| Formula | Space group | System | Functional | Result |
|---|---|---|---|---|
| As2Ba2O8Sr | R-3m, no. 166 | - | DFT-r2SCAN | formation energy per atom -2.51 eV/atom |
| Ti2V2O7 | C2/m | - | r2SCAN+U | net spin moment 0.00 Bohr magnetons per atom |
| Zr3NiO | Cmcm | (130) surface, no spin | DFT-r2SCAN | specific surface energy 1.70 J/m² |
| CaMg intermetallic | Pm-3m, no. 221 | - | r2SCAN+rVV10 | formation energy per atom -0.08 eV/atom |
| silver nickel scandium oxide Ag3Ni4ScO12 | Im-3, no. 204 | - | DFT-r2SCAN | highest magnetic moment on any atom 0.92 Bohr magnetons; spontaneous magnetization 0.24 T; magnitude of the spin polarisation P at the Fermi energy 100 %; ferromagnetic stabilization energy relative to the lowest competing magnetic order 19 meV per magnetic atom |
| cesium magnesium telluride Cs2Mg2Te3 | C2/m, no. 12 | - | r2SCAN+rVV10 | V/N 40.0 Å³ per atom |
| half-Heusler PtSnTi | - | - | DFT-r2SCAN | net spin moment 0.00 Bohr magnetons per atom |
| MnSn4 intermetallic | I4/mmm, no. 139 | (114) surface | r2SCAN+rVV10 | specific surface energy 0.76 J/m² |
| lutetium zinc iron oxide LuZnFeO4 | R3m, no. 160 | - | DFT-HSE06 | highest magnetic moment on any atom 3.91 Bohr magnetons; spontaneous magnetization 0.00 T; ferromagnetic stabilization energy relative to the lowest competing magnetic order -163 meV per magnetic atom |
| calcium phosphide Ca5P8 | C2/m, no. 12 | - | DFT-HSE06 | computed smallest direct band-gap energy E_g,dir 1.89 eV |
| CaFeO6Si2 | C2/c, no. 15 | bands: r2scan | DFT-r2SCAN | frontier d-band width W 2.75 eV; maximum hopping amplitude t_max of the frontier d bands 0.188 eV; energy spread of the frontier d-orbital levels 2.30 eV |
| POClF2 | Pnma | (111) surface | r2SCAN+rVV10 | specific surface energy 0.11 J/m² |
| Fe3CoGa | R-3m | (10-14) surface | DFT-r2SCAN | specific surface energy 2.41 J/m² |
| CdCr2S3Se | Imm2, no. 44 | - | DFT-HSE06 | highest magnetic moment on any atom 2.90 Bohr magnetons; spontaneous magnetization 0.49 T |
| chalcopyrite BCuS2 | - | - | AFQMC on cohesion (against r2SCAN) | AFQMC correction to the cohesive energy -0.02 eV/atom |
| (100)-oriented cubic titanium disulfide surface | Fd-3m, no. 227 | - | DFT-r2SCAN | E_vac − E_VBM 6.04 eV |